With HSEsol, we obtain for Ti2Pt2In(100) surface in No. 127 (11.0 Å slab) (remark: doubtful: it includes the strain energy of another functional's geometry) a specific surface energy of 2.3 J/m2.
With r²SCAN, we obtain for RaAg2SiSe4(001) surface in No. 23 (4.2 Å slab) a specific surface energy of 0.3 J/m2.
Calculations on CaMg3Zn(001) surface in No. 11 (7.8 Å slab) with r²SCAN yield a specific surface energy of 0.7 J/m2.
With LDA, we obtain for the (100) surface of YGeS in I4/mmm (3.7 Å film) (remark: doubtful: it includes the strain energy of another functional's geometry) a specific surface energy of 1.0 J/m2.
With r²SCAN+D3(BJ)-ATM, we obtain for Cs2TeCl4I2(101) surface in No. 139 (6.3 Å slab) a specific surface energy of 0.1 J/m2.
With HSE06, we obtain for the (110) surface of Fe3Co2Pd in P4/mmm (7.7 Å film) (remark: doubtful: it includes the strain energy of another functional's geometry) a specific surface energy of 2.0 J/m2.
Calculations on Fe2Pt2Ni5(100) surface in No. 12 (12.0 Å slab) with HSE06 (remark: doubtful: it includes the strain energy of another functional's geometry) yield a specific surface energy of 1.4 J/m2.
Calculations on the (110) surface of Zr3AuC in Cmcm (12.9 Å film) with r²SCAN+SOC (remark: doubtful: it includes the strain energy of another functional's geometry) yield a specific surface energy of 2.1 J/m2.
With HISS+SOC, we obtain for AuZn(001) surface in No. 198 (7.5 Å slab) (remark: doubtful: it includes the strain energy of another functional's geometry) a specific surface energy of 0.9 J/m2.
Calculations on La4YSn3(101) surface in No. 140 (13.9 Å slab) with PBEsol yield a specific surface energy of 1.0 J/m2.
Calculations on Co2Pd2Ni3(100) surface in No. 44 (5.1 Å slab) with PBEsol yield a specific surface energy of 2.4 J/m2.
Calculations on the (100) surface of Ba6Au2Al in Fmmm (8.5 Å film) with LDA (remark: doubtful: it includes the strain energy of another functional's geometry) yield a specific surface energy of 0.6 J/m2.
With HSE12s, we obtain for ZrNbGa(100) surface in No. 139 (5.7 Å slab) (remark: doubtful: it includes the strain energy of another functional's geometry) a specific surface energy of 2.4 J/m2.
Calculations on RhAl6Ge2(10-10) surface in No. 189 (11.6 Å slab) with r²SCAN+SOC yield a specific surface energy of 0.7 J/m2.
Calculations on BaInAs(100) surface in No. 62 (7.8 Å slab) with PBEsol yield a specific surface energy of 0.8 J/m2.
Calculations on the (110) surface of MnCu2Ga in Fm-3m (4.1 Å film) with BEEF-vdW (remark: doubtful: it includes the strain energy of another functional's geometry) yield a specific surface energy of 1.2 J/m2.
Calculations on Mg3YZn3(0001) surface in No. 176 (11.4 Å slab) with PBEsol yield a specific surface energy of 1.1 J/m2.
Calculations on V3Mo(110) surface in No. 63 (4.9 Å slab) with HSEsol (remark: doubtful: it includes the strain energy of another functional's geometry) yield a specific surface energy of 3.1 J/m2.
With PET-OMat-S (machine-learned potential), we obtain for the (10-10) surface of ScIrGa in P-62m (18.2 Å film) a specific surface energy of 1.4 J/m2.
Calculations on Pd4Cu5(010) surface in No. 71 (8.0 Å slab) with HSE06 (remark: doubtful: it includes the strain energy of another functional's geometry) yield a specific surface energy of 1.7 J/m2.
Calculations on the (010) surface of Ca5As4P4 in C2/m (6.0 Å film) with PBEsol yield a specific surface energy of 0.7 J/m2.
With PBEsol, we obtain for CsCo2S2(100) surface in No. 139 (5.6 Å slab) a specific surface energy of 0.7 J/m2.
With PBEsol, we obtain for ULa2O6(11-20) surface in No. 164 (5.9 Å slab) a specific surface energy of 0.8 J/m2.
With HSE06, we obtain for the (110) surface of Hf5Ru4Zn in P4/mmm (9.1 Å film) (remark: doubtful: it includes the strain energy of another functional's geometry) a specific surface energy of 2.4 J/m2.
Calculations on Ti4AlSb(110) surface in No. 12 (10.2 Å slab) with MACE-MPA-0 (machine-learned potential) yield a specific surface energy of 1.7 J/m2.
Calculations on Ba3ZnN2O(110) surface in No. 123 (8.6 Å slab) with SevenNet-0+D3(BJ) (machine-learned potential) yield a specific surface energy of 0.5 J/m2.
With r²SCAN, we obtain for ScAlGe(010) surface in No. 63 (9.8 Å slab) a specific surface energy of 1.4 J/m2.
Calculations on Hf2Sb(001) surface in No. 139 (14.2 Å slab) with r²SCAN+rVV10 (remark: doubtful: it includes the strain energy of another functional's geometry) yield a specific surface energy of 2.7 J/m2.
Calculations on the (001) surface of MgAg8Sn2 in C2/m (12.7 Å film) with PET-OMat-S (machine-learned potential) yield a specific surface energy of 0.7 J/m2.
With HSE06, we obtain for K2CaBr4(100) surface in No. 12 (18.3 Å slab) a specific surface energy of 0.1 J/m2.
Calculations on the (010) surface of InAl2B2As5 in Cm (7.5 Å film) with r²SCAN+SOC (remark: doubtful: it includes the strain energy of another functional's geometry) yield a specific surface energy of 0.7 J/m2.
Calculations on Ta5Co(100) surface in No. 65 (9.1 Å slab) with HSE12 (remark: doubtful: it includes the strain energy of another functional's geometry) yield a specific surface energy of 2.5 J/m2.